Computed values

DFT-PBEsol run on rhombohedral Rb2AuBr in R3m, No. 160 finished: Debye temperature derived from elastic moduli = 103.6 K
r²SCAN+D3(BJ) run on tetragonal ordered Zr0.5Ti0.5PtSi in P-4m2, No. 115, under biaxial strain of -2.4% in the (100) plane finished: elastic strain energy = 21.03 meV/atom, average in-plane normal stress (+ tensile, − compressive) = -8.236 GPa